crystal, space group, case, functional, remark, result
BN, F-43m, "C on B's site next to a vacancy of B, charge 0, spin 1, about Cs symmetry, nucleus: N with 3 B at 1.51 to 1.52 Å, 2.75 Å from the atom with the most spin, mean of 2 alike", DD-PBE0 on HSE06 geometries, -, isotropic part of the nitrogen-14 hyperfine tensor 25.6 MHz; nitrogen-14 anisotropic hyperfine parameter (A∥ − a)/2 14.3 MHz; e²Qq/h (¹⁴N) 1.51 MHz; N↑ − N↓ in the atom's Voronoi cell 0.535 electrons
aluminum nitride, -, "Al-site Sr, charge +1, spin 1, about Cs symmetry, nucleus: N with 3 Al at 1.90 to 1.94 Å and 1 Sr at 2.30 Å, with the most spin, mean of 2 alike", r2SCAN on HSE06 geometries, in a test radical the isotropic part was over 25% off the all-electron value, isotropic part of the nitrogen-14 hyperfine tensor 21.9 MHz; nitrogen-14 anisotropic hyperfine parameter (A∥ − a)/2 17.1 MHz
orthorhombic disilicon dinitride oxide, #36, "antisite O on the N sublattice paired with Si-site Al, charge +1, spin 1/2, about C1 symmetry, nucleus: N with 2 Si at 1.70 to 1.71 Å and 1 Al at 1.78 Å, 2.87 Å from the atom with the most spin", HSE06, -, isotropic part of the nitrogen-14 hyperfine tensor 6.15 MHz; nitrogen-14 anisotropic hyperfine parameter (A∥ − a)/2 3.09 MHz; e²Qq/h (¹⁴N) -1.41 MHz; quadrupole asymmetry parameter 0.59; N↑ − N↓ in the atom's Voronoi cell 0.057 electrons; PAW-sphere s spin population of the atom 0.003 electrons
gallium nitride, -, "Ga-site Mn paired with Ga-site B, charge +2, spin 1, about Cs symmetry, nucleus: N with 1 Mn at 1.69 Å and 2 Ga at 2.00 Å, 1.69 Å from the atom with the most spin", r2SCAN on HSE06 geometries, in a test radical the isotropic part was over 25% off the all-electron value, isotropic part of the nitrogen-14 hyperfine tensor -1.62 MHz; nitrogen-14 anisotropic hyperfine parameter (A∥ − a)/2 -1.70 MHz
monoclinic IGZO, #10, "O-site N paired with O-site N, Ga and Zn ordered in rows, charge -1, spin 1/2, on the O site with 2 Ga and 2 Zn at a mean 2.03 Å and the O site with 2 Ga and 2 Zn at a mean 2.03 Å, about C1 symmetry, nucleus: N with 2 Ga at 1.91 to 1.94 Å and 1 Zn at 1.98 Å, part of the defect and with the most spin", PBEsol on HSE06 geometries, -, isotropic part of the nitrogen-14 hyperfine tensor 22.3 MHz; nitrogen-14 anisotropic hyperfine parameter (A∥ − a)/2 32.1 MHz; e²Qq/h (¹⁴N) 3.37 MHz; N↑ − N↓ in the atom's Voronoi cell 0.694 electrons
β-silicon nitride, #176, "antisite Si on the N sublattice paired with N-site O, charge -1, spin 1/2, on the N site with 3 Si at a mean 1.74 Å and the N site with 3 Si at a mean 1.74 Å, about C1 symmetry, nucleus: N with 3 Si at 1.72 to 1.78 Å, 1.78 Å from the atom with the most spin", DD-PBE0 on HSE06 geometries, -, isotropic part of the nitrogen-14 hyperfine tensor 15.1 MHz; nitrogen-14 anisotropic hyperfine parameter (A∥ − a)/2 1.80 MHz; e²Qq/h (¹⁴N) -2.22 MHz; N↑ − N↓ in the atom's Voronoi cell 0.040 electrons
theta-aluminum oxide, #12, "O-site N paired with Al-site Mg, charge +1, spin 1/2, on the O site with 3 Al at a mean 1.83 Å and the Al site with 6 O at a mean 1.93 Å, about C1 symmetry, nucleus: N with 1 O at 1.38 Å and 2 Al at 1.91 to 2.10 Å, part of the defect and with the most spin", HSE06, -, isotropic part of the nitrogen-14 hyperfine tensor 30.4 MHz; nitrogen-14 anisotropic hyperfine parameter (A∥ − a)/2 37.8 MHz; e²Qq/h (¹⁴N) -6.85 MHz; quadrupole asymmetry parameter 0.62; N↑ − N↓ in the atom's Voronoi cell 0.716 electrons; PAW-sphere s spin population of the atom 0.020 electrons
germanium, -, "N-vacancy complex, at the measured lattice, charge -2, spin 1/2, about Cs symmetry, nucleus: N with 3 Ge at 1.94 to 1.95 Å, part of the defect, 4.18 Å from the atom with the most spin", PBEsol on HSE06 geometries, probably depends on the cell's size; sensitive to the k-mesh, isotropic part of the nitrogen-14 hyperfine tensor 0.16 MHz; nitrogen-14 anisotropic hyperfine parameter (A∥ − a)/2 0.26 MHz; e²Qq/h (¹⁴N) -4.25 MHz; N↑ − N↓ in the atom's Voronoi cell 0.005 electrons